Computed values

| compound | system | theory | remark | defect-induced C 1s core-level binding energy shift (initial-state approximation, mean of 2 atoms at 1.7 Å from the defect centre, lower-valued of 2 groups there) [eV] | defect-induced initial-state C 1s binding-energy shift averaged over 2 atoms 1.7 Å from the defect center (higher-valued of 2 site types at that distance) [eV] | defect-induced Si 2p core-level binding energy shift (initial-state approximation, mean of 7 atoms at 3.0 Å from the defect centre, lower-valued of 2 groups there) [eV] | defect-induced initial-state Si 2p binding-energy shift averaged over 4 atoms 3.0 Å from the defect center (higher-valued of 2 site types at that distance) [eV] | change in initial-state Si 2p binding energy caused by the defect at one atom 3.1 Å from its centre [eV] |
|---|---|---|---|---|---|---|---|---|
| nitrided SiO2 on 4H-SiC(11-20) | C on Si's site (charge 0; 3.7 Å into the 4H-SiC from the interface; nearest its centre are C at 0.0 Å, C at 1.7 Å and C at 1.7 Å) in a stack | PBEsol on HSE06 geometries | atoms' shifts narrowly missed their lab check; one small model of the interface | 0.68 | 0.73 | -0.01 | 0.02 | 0.02 |